Computed values

| formula | symmetry | case | functional | remark | ΔE_sub [eV] |
|---|---|---|---|---|---|
| corundum-type In2O3 | R-3c | Li substituting for In, 1 in 12 | SevenNet-0 (machine-learned potential) | - | 2.77 |
| Hf1 Pt1 Te8 Zr2 | P3m1 | bismuth substitutional on tellurium (site 3 of 8), 1 in 32 | MACE-MPA-0 (machine-learned potential) | doubtful: it includes the strain energy of another functional's geometry | 1.46 |